Calculated properties

GGA-PBEsol gives NiCu2In [P4/mmm] an elastic Debye temperature of 327.7 K.

optB88-vdW gives K3AgCl4 [Cmmm] an elastic Debye temperature of 215.8 K.

HSE03+SOC gives NaBiSn2O6 [R3] an elastic Debye temperature of 437.2 K.

rigid-ion Morse (force field) predicts that Sr4SnSi2GeO12 [P1] has an elastic Debye temperature of 272.6 K.

PET-OMAD-S (machine-learned potential) predicts that InGaAlAs3 [Cm] has an elastic Debye temperature of 283.7 K.

GGA-PBEsol gives WNi3 [Pm-3m] an elastic Debye temperature of 342.4 K.

GGA-PBEsol predicts that Zr2TiPdSi4 [Pm] has an elastic Debye temperature of 364.5 K.

GGA-PBEsol predicts that Y2InTaO7 [Ama2] has an elastic Debye temperature of 408.8 K.

GGA-PBEsol gives Zr5SiN8 [R-3m] an elastic Debye temperature of 518.4 K.

MACE-MPA-0 (machine-learned potential) gives Ag2ZnSiS2Te2 [Fmm2] an elastic Debye temperature of 172.7 K.

GGA-PBEsol predicts that MoAs2 (molybdenum diarsenide) [C2/m] (started as C2/m) has an elastic Debye temperature of 442.0 K.

GGA-PBEsol gives CsGeTeS2 [P1] an elastic Debye temperature of 135.3 K.

HSE predicts that TaNbRh2Pt2Zn2 [C222] has an elastic Debye temperature of 353.1 K.

GGA-PBEsol predicts that SrCa2Zn [P4mm] has an elastic Debye temperature of 224.9 K.

GGA-PBEsol predicts that Ir2CuZn3 [Cmmm] has an elastic Debye temperature of 328.9 K.

GGA-PBEsol predicts that Cs2ZnSnTe4 [I-42m] has an elastic Debye temperature of 128.0 K.